[rev-vdW-DF2] HfPtS4 in C2/m: computed minimum direct energy gap = 0.750 eV
[SevenNet-l3i5 (machine-learned potential)] Ir3Au5 in P4/mmm: E_form = 0.4 eV per atom
[DFT (LDA)] U2Fe2Sn in P4/mbm, no. 127: electronic DOS in a window of about ±0.2 eV centered on the Fermi energy = 0.905 states/eV per atom
[HSE06+D3(BJ)] C13H10N4O5 in C2, no. 5, at 1 GPa (remark: doubtful): harmonic average of the effective mass of holes over crystal directions = 2.812 mₑ